First-principles data

1. clean W(110) surface, reaction Mo(CO)6 → Mo(CO)5* + CO* at a full inhibitor layer of N,N-dimethylaniline (bound by PhNMe2 → C8H10N* + ½ H2; 2.0 per nm²), supercell area 1.48 nm², p$_{gas}$ = 10 Pa: transition-state theory on optB88-vdW//r2SCAN+rVV10 (remark: not checked against measurements; with estimated vibrations) log10(net TOF / s⁻¹) at 150 °C, without competing reactions -1.4, log10(net TOF / s⁻¹) at 250 °C, without competing reactions -1.7, log10(net TOF / s⁻¹) at 350 °C, without competing reactions -1.8